Simulation summary

Formula; Space group; Method; Result
PbBAsO₅; P3₁; r²SCAN; highest polar longitudinal frequency 1128 cm-1
Fe₆GaGe; P4/mmm; r²SCAN; "rms displacement along one axis at 298 K (Fe) 0.070 Å; rms displacement along one axis at 298 K (Ga) 0.069 Å; rms displacement along one axis at 298 K (Ge) 0.069 Å"